thallium thiocyanate [Pbcm]
functional: r²SCAN shifted to the HSE06 gap
photon energy hν at the 1 per micron onset of direct absorption: 3.18 eV
calculated optical absorption onset relative to Eg: 0.50 eV
photon energy hν at the 10 per micron onset of direct absorption: 3.84 eV
α at 589 nm (direct transitions only): 0.00 per μm
ideal PCE at 0.5 μm absorber thickness (direct transitions only): 2.3 %